First-principles data

formula	case	theory	remark	result
Al in place of Cu at a Σ5 symmetric tilt grain boundary in FCC Cu (boundary plane (310), tilt axis [001])	40-site bicrystal, 3.6 Å wide at its narrowest, GBs every 12 Å, one Al atom per 0.20 nm² of GB, strained along the GB normal at 0 K with lateral lattice constants fixed, ε = 0 at the pristine bicrystal length, positive = tensile	PBEsol	not fully relaxed	normal stress (at 21.75% strain) 13.4 GPa; normal stress (at 22.5% strain) 13.6 GPa; normal stress (at 24% strain) 13.9 GPa
the (10-15)[1-210] symmetric tilt grain boundary in hcp Ru	pulled along its normal at 0 K with the lateral lattice held, 60-site bicrystal 2.7 Å across at its narrowest with boundaries 12 Å apart, 450 eV cutoff, strain counted from the clean bicrystal's length, tension positive	PBEsol	-	normal stress (at 0% strain) 0.2 GPa; normal stress (at 3% strain) 13.9 GPa; normal stress (at 6% strain) 24.1 GPa; normal stress (at 9% strain) 30.4 GPa; normal stress (at 9.75% strain) 31.3 GPa
perfect crystal of L12 Al3Sc	0 K tensile loading normal to (111), laterally clamped and unsheared, slip excluded by the minimal cell, tension-positive convention	r2SCAN	-	normal stress (at 0% strain) 0.0 GPa; normal stress (at 3% strain) 5.3 GPa; normal stress (at 6% strain) 9.4 GPa; normal stress (at 9% strain) 12.3 GPa; normal stress (at 12% strain) 14.2 GPa; normal stress (at 15% strain) 15.5 GPa
the Σ3 (112)[1-10] symmetric tilt grain boundary in CsCl-type IrAl	pulled along its normal at 0 K with the lateral lattice held, 40-site bicrystal 4.2 Å across at its narrowest with boundaries 12 Å apart, 450 eV cutoff, strain counted from the clean bicrystal's length, tension positive	r2SCAN	not fully relaxed	normal stress (at 14.25% strain) 20.6 GPa; normal stress (at 15% strain) 20.5 GPa
Σ5 (210)/[001] symmetric tilt boundary in face-centred cubic Ir	uniaxial strain along the GB normal at 0 K with no lateral strain, 30-site bicrystal supercell, shortest dimension 3.9 Å, 13 Å between GBs, E_cut = 450 eV, zero strain at the clean bicrystal length, positive in tension	r2SCAN	not fully relaxed; a rearranged structure's, as it has already given way in part	normal stress (at 18.75% strain) 19.0 GPa; normal stress (at 19.5% strain) 18.6 GPa; normal stress (at 21% strain) 15.4 GPa
substitutionally Ga-doped Σ9 (221)[1-10] symmetric tilt boundary in fcc Al	80-site bicrystal, 5.6 Å wide at its narrowest, GBs every 14 Å, one Ga atom per 0.48 nm² of GB, strained along the GB normal at 0 K with lateral lattice constants fixed, ε = 0 at the pristine bicrystal length, positive = tensile	RPBE	not fully relaxed	normal stress (at 19.5% strain) 5.2 GPa; normal stress (at 21% strain) 5.2 GPa
ideal bcc Mo crystal	0 K tensile loading normal to (110), laterally clamped and unsheared, slip excluded by the minimal cell, tension-positive convention	r2SCAN	-	normal stress (at 30% strain) 46.0 GPa; normal stress (at 33% strain) 45.4 GPa; normal stress (at 36% strain) 44.3 GPa
the Σ5 (310)[001] symmetric tilt grain boundary in CsCl-type NiAl	pulled along its normal at 0 K with the lateral lattice held, 112-site bicrystal 5.7 Å across at its narrowest with boundaries 13 Å apart, 450 eV cutoff, strain counted from the clean bicrystal's length, tension positive	RPBE	not fully relaxed	normal stress (at 18% strain) 12.3 GPa; normal stress (at 21% strain) 12.2 GPa; normal stress (at 24% strain) 11.3 GPa
Σ3 (112)[1-10] STGB in bcc W	uniaxial strain along the GB normal at 0 K with no lateral strain, 20-site bicrystal supercell, shortest dimension 2.7 Å, 13 Å between GBs, E_cut = 450 eV, zero strain at the clean bicrystal length, positive in tension	RPBE	not fully relaxed	normal stress (at 22.5% strain) 28.2 GPa; normal stress (at 24% strain) 29.0 GPa